Simulation summary

| compound | symmetry | case | method | result |
|---|---|---|---|---|
| orthorhombic InIr2Mg2RhY3 | Amm2, #38 | Mössbauer hyperfine parameters of 193Ir | r2SCAN | QS(Ir) 3.11 mm/s; principal EFG component V_zz at the Ir site 18.9 ×10²¹ V/m²; asymmetry parameter η of the Ir EFG tensor 0.66 |
| hexagonal AuGeSc | P-6m2, #187 | Mössbauer hyperfine parameters of 197Au | r2SCAN | QS(Au) 0.05 mm/s; principal EFG component V_zz at the Au site 0.42 ×10²¹ V/m²; asymmetry parameter η of the Au EFG tensor 0.00 |
| Rb3IrF6 | C2/m | 193Ir Mössbauer spectrum | r2SCAN | QS(Ir) 0.24 mm/s; principal EFG component V_zz at the Ir site 1.51 ×10²¹ V/m²; asymmetry parameter η of the Ir EFG tensor 0.42 |
| orthorhombic Au2In4Sr | Cmmm, #65 | Mössbauer hyperfine parameters of 197Au | r2SCAN | QS(Au) -2.14 mm/s; principal EFG component V_zz at the Au site -20.2 ×10²¹ V/m²; asymmetry parameter η of the Au EFG tensor 0.04 |
| CaMgAuGa | C2/m | 197Au Mössbauer spectrum | r2SCAN | QS(Au) 1.45 mm/s; principal EFG component V_zz at the Au site 12.0 ×10²¹ V/m²; asymmetry parameter η of the Au EFG tensor 0.95 |
| Zr2IrP | P21/m | 193Ir Mössbauer spectrum | r2SCAN | QS(Ir) 1.68 mm/s; principal EFG component V_zz at the Ir site 10.6 ×10²¹ V/m²; asymmetry parameter η of the Ir EFG tensor 0.44 |
| monoclinic AlAu2Ca8 | C2/m, #12 | Mössbauer hyperfine parameters of 197Au | r2SCAN | QS(Au) -0.58 mm/s; principal EFG component V_zz at the Au site -5.20 ×10²¹ V/m²; asymmetry parameter η of the Au EFG tensor 0.59 |
| SrLaPdAu | Amm2 | 197Au Mössbauer spectrum | r2SCAN | QS(Au) 1.16 mm/s; principal EFG component V_zz at the Au site 10.9 ×10²¹ V/m²; asymmetry parameter η of the Au EFG tensor 0.00 |
| Ag6AuZn | Amm2 | 197Au Mössbauer spectrum | r2SCAN | QS(Au) 0.32 mm/s; principal EFG component V_zz at the Au site 2.99 ×10²¹ V/m²; asymmetry parameter η of the Au EFG tensor 0.01 |
| Ti10AuSn6 | P-31m | 197Au Mössbauer spectrum | r2SCAN | QS(Au) -0.01 mm/s |
| monoclinic IrPd2Y8 | C2/m, #12 | Mössbauer hyperfine parameters of 193Ir | r2SCAN | QS(Ir) -1.48 mm/s; principal EFG component V_zz at the Ir site -9.46 ×10²¹ V/m²; asymmetry parameter η of the Ir EFG tensor 0.29 |
| LiAu2Zn2 | C2/m | 197Au Mössbauer spectrum | r2SCAN | QS(Au) -0.93 mm/s; principal EFG component V_zz at the Au site -8.80 ×10²¹ V/m²; asymmetry parameter η of the Au EFG tensor 0.04 |
| monoclinic BrF2Ir | C2/m, #12 | Mössbauer hyperfine parameters of 193Ir | r²SCAN+rVV10 | QS(Ir) 0.41 mm/s; principal EFG component V_zz at the Ir site 2.53 ×10²¹ V/m²; asymmetry parameter η of the Ir EFG tensor 0.58 |
| hexagonal IrNiTi | P6_3/mmc, #194 | Mössbauer hyperfine parameters of 193Ir | r2SCAN | QS(Ir) -3.43 mm/s; principal EFG component V_zz at the Ir site -22.2 ×10²¹ V/m²; asymmetry parameter η of the Ir EFG tensor 0.00 |
| monoclinic AuBrI2Rb4 | P2/m, #10 | Mössbauer hyperfine parameters of 197Au | r²SCAN+rVV10 | QS(Au) -0.18 mm/s; principal EFG component V_zz at the Au site -1.69 ×10²¹ V/m²; asymmetry parameter η of the Au EFG tensor 0.22 |
| La2Ni4IrSn3 | P-4m2 | 193Ir Mössbauer spectrum | r2SCAN | QS(Ir) 0.45 mm/s; principal EFG component V_zz at the Ir site 2.90 ×10²¹ V/m²; asymmetry parameter η of the Ir EFG tensor 0.00 |
| La5Ir2Ge | I4/mcm | 193Ir Mössbauer spectrum | r2SCAN | QS(Ir) -1.94 mm/s; principal EFG component V_zz at the Ir site -12.3 ×10²¹ V/m²; asymmetry parameter η of the Ir EFG tensor 0.34 |
| CaIr2GeSi | I4mm | 193Ir Mössbauer spectrum | r2SCAN | QS(Ir) -0.90 mm/s; principal EFG component V_zz at the Ir site -5.44 ×10²¹ V/m²; asymmetry parameter η of the Ir EFG tensor 0.70 |
| tetragonal Ir2LaZn2 | P4/mmm, #123 | Mössbauer hyperfine parameters of 193Ir | r2SCAN | QS(Ir) -4.46 mm/s; principal EFG component V_zz at the Ir site -28.9 ×10²¹ V/m²; asymmetry parameter η of the Ir EFG tensor 0.00 |
| orthorhombic Ag9Au4La11 | Cmmm, #65 | Mössbauer hyperfine parameters of 197Au | r2SCAN | QS(Au) 1.97 mm/s; principal EFG component V_zz at the Au site 18.3 ×10²¹ V/m²; asymmetry parameter η of the Au EFG tensor 0.32 |
| tetragonal AuLa2Ni4P3 | P-4m2, #115 | Mössbauer hyperfine parameters of 197Au | r2SCAN | QS(Au) 1.47 mm/s; principal EFG component V_zz at the Au site 13.9 ×10²¹ V/m²; asymmetry parameter η of the Au EFG tensor 0.00 |
| La8CoIr2 | C2/m | 193Ir Mössbauer spectrum | r2SCAN | QS(Ir) -5.32 mm/s; principal EFG component V_zz at the Ir site -34.4 ×10²¹ V/m²; asymmetry parameter η of the Ir EFG tensor 0.13 |
| monoclinic Au2Sr3Zn4 | C2/m, #12 | Mössbauer hyperfine parameters of 197Au | r2SCAN | QS(Au) 2.87 mm/s; principal EFG component V_zz at the Au site 26.9 ×10²¹ V/m²; asymmetry parameter η of the Au EFG tensor 0.17 |
| Ag6AuGe | Amm2 | 197Au Mössbauer spectrum | r2SCAN | QS(Au) -0.38 mm/s; principal EFG component V_zz at the Au site -3.45 ×10²¹ V/m²; asymmetry parameter η of the Au EFG tensor 0.49 |